| Compound | Space group | Theory | Computed least direct gap [eV] |
|---|---|---|---|
| PdLi2I6 | C2/m | HSE06 | 1.71 |